Computed values

Formula  System  Theory  Remark  Result
decomposition of adsorbed CH3N(CH3)CH2CH2N(CH2)CH2 to adsorbed CH3N(CH3)CH2CH2NCH2 and adsorbed CH2 on Co/Si-terminated CoSi2(110)  -  r2SCAN+rVV10//rev-vdW-DF2  the same calculation in rev-vdW-DF2 missed its lab check  activation barrier from the adsorbed reactant 0.62 eV
adsorbed CCCHCCF → adsorbed CCCHCC + adsorbed F on θ-CuAl2(101) with Al/Cu termination  -  RPBE//rev-vdW-DF2  -  activation barrier from the adsorbed reactant 0.59 eV
reaction Ni(tmeda)Cl2* → Ni(CH3N(CH2)CH2CH2N(CH3)CH3)Cl2* + H* on Ni/Si-terminated NiSi(111) precovered with 5.2 Cl per nm²  1.54 nm² cell, tmeda: tetramethylethylenediamine  r2SCAN+rVV10//rev-vdW-DF2  the same calculation in rev-vdW-DF2 missed its lab check on clean surfaces' barriers; the layer rearranges into a higher form than its reference, and a lower one may exist; the search may have missed a lower arrangement of the layer; may be bound too weakly, as this method favours another spin  activation barrier from the adsorbed reactant 2.05 eV; energy of the transition state relative to the gas-phase reactant 1.19 eV
decomposition SiBr2N(CH3)2* → N(CH3)2* + SiBr2* on MoSi2(110) (tetragonal, Mo/Si-terminated)  -  rev-vdW-DF2  this method missed its lab check  activation barrier from the adsorbed reactant 0.94 eV
surface dissociation step Hf(NH2)F* + * → Hf(NH2)* + F* on Hf/N-terminated HfN(100)  -  r2SCAN+rVV10//rev-vdW-DF2  the same calculation in rev-vdW-DF2 missed its lab check  activation barrier from the adsorbed reactant 1.71 eV
Ru(acac)2(CO)2* → Ru(acac)(CO)2* + acac* (acac = acetylacetonate) on Ru(0001) with a preadsorbed NH layer of 3.8 per nm²  1.59 nm² cell, acac: acetylacetonate  r2SCAN+rVV10//rev-vdW-DF2  the same calculation in rev-vdW-DF2 missed its lab check on clean surfaces' barriers; DFT didn't follow the whole path  activation barrier from the adsorbed reactant 0.78 eV
N(CH3)2 loss from adsorbed Al(N(CH3)2)(Cp) to give Al(Cp)* + N(CH3)2* on Al-terminated NiAl(100)  -  optB88-vdW//rev-vdW-DF2  the same calculation in rev-vdW-DF2 missed its lab check; an adsorbate's ring lies on the surface, and has nearly left its metal  activation barrier from the adsorbed reactant 1.11 eV
N2 dissociation (N2* → 2 N*) on Ir(211) with 9.1 preadsorbed NH per nm²  cell cross-section 1.09 nm^2  RPBE//rev-vdW-DF2  the layer rearranges into a higher form than its reference, and a lower one may exist; the barrier may be too high, as the path starts above the reactants' lowest state; the reactant is unbound in this method, so this means little  activation barrier from the adsorbed reactant 3.06 eV
RhCl(PF3)2* → RhCl(PF3)* + PF3* on CO-precovered Rh(111) (7.6 CO/nm²)  cell cross-section 1.57 nm^2  rev-vdW-DF2  this method missed its lab check on clean surfaces' barriers; the barrier may be too high, as the path starts above the reactants' lowest state; an earlier saddle may be higher  activation barrier from the adsorbed reactant 0.43 eV; energy of the transition state relative to the gas-phase reactant -2.13 eV; energy of the transition state less that on the clean surface, both relative to the gas 1.07 eV
surface reaction SiHN(C(CH3)(NCH3))(CH3)(ads) → Me-amd(ads) + SiH(ads) on Co(0001)  Me-amd: N,N'-dimethylacetamidinate  r2SCAN+rVV10//rev-vdW-DF2  the same calculation in rev-vdW-DF2 missed its lab check  activation barrier from the adsorbed reactant 0.28 eV
AlH3I* → AlH2I* + H* step on a η2-CuAl(001) slab with Al/Cu termination, Miller indices referred to axes b < c < a  -  rev-vdW-DF2  this method missed its lab check  activation barrier from the adsorbed reactant 0.63 eV
decomposition of adsorbed CH2C(CH)CH to adsorbed CH2CCH and adsorbed CH on Al/Ru-terminated RuAl(110)  -  RPBE//rev-vdW-DF2  -  activation barrier from the adsorbed reactant 0.27 eV
the reaction HCN* → CN* + H* on Si-terminated HfSi(210) (axes b < c < a)  -  optB88-vdW//rev-vdW-DF2  the same calculation in rev-vdW-DF2 missed its lab check  activation barrier from the adsorbed reactant 0.81 eV; energy of the transition state relative to the gas-phase reactant -0.88 eV
bond-breaking step HCHO* → CH2* + oxygen adatom on molybdenum (110) with a preadsorbed N(CH3)2 density of 4.5 nm⁻²  cell cross-section 1.12 nm^2  optB88-vdW//rev-vdW-DF2  the same calculation in rev-vdW-DF2 missed its lab check on clean surfaces' barriers; the layer rearranges into a higher form than its reference, and a lower one may exist  activation barrier from the adsorbed reactant 0.78 eV; reverse activation barrier from the separately adsorbed products 2.36 eV; energy of the transition state less that on the clean surface, both relative to the gas 0.78 eV
Ti(N(CH3)2)Cl2* → TiCl2* + N(CH3)2* on the Si/Ti-terminated Ti5Si3(0001) surface  -  RPBE//rev-vdW-DF2  the program warned about an electronic state  activation barrier from the adsorbed reactant 0.56 eV
SiH3N(CH3)2* → N(CH3)2* + SiH3* over CoSi(100) terminated by Co and Si, cyclopentadienyl precoverage 1.9 nm⁻²  cell cross-section 1.56 nm^2  r2SCAN+rVV10//rev-vdW-DF2  the same calculation in rev-vdW-DF2 missed its lab check on clean surfaces' barriers; it may split as it lands; the slab's lower magnetic state isn't used  activation barrier from the adsorbed reactant 1.18 eV
SiBr2CH3(ads) → CH3(ads) + SiBr2(ads) on Mo5Si3(110) with Si termination  -  optB88-vdW//rev-vdW-DF2  the same calculation in rev-vdW-DF2 missed its lab check  activation barrier from the adsorbed reactant 1.26 eV
reaction Zn(iPr-amd)(C2H5)* → Zn(iPr-amd)* + C2H5* on Cu(111)  iPr-amd: N,N'-diisopropylacetamidinate  RPBE//rev-vdW-DF2  the reactant is unbound in this method, so this means little  activation barrier from the adsorbed reactant 0.50 eV
elementary step SiHBr3* → SiBr3* + H* on the Si-terminated ZrSi2(021) surface, axes c < a < b  -  r2SCAN+rVV10//rev-vdW-DF2  the same calculation in rev-vdW-DF2 missed its lab check  activation barrier from the adsorbed reactant 0.14 eV; energy of the transition state relative to the gas-phase reactant -0.35 eV